Computed values

| compound | case | functional | remark | total energy relative to the wurtzite structure [meV per formula unit] |
|---|---|---|---|---|
| Al0.67Sc0.33N in the NaCl (B1) structure containing 8.33% zinc and 8.33% titanium on the metal sites | fully relaxed, single Al24Sc16Ti4Zn4N48 SQS | DFT (PBEsol) | the same calculation in r2SCAN+rVV10 missed its lab check | -8.0 |